DFT results

1. LiGaTi2O6 (Cm): r2SCAN bulk modulus K 183 GPa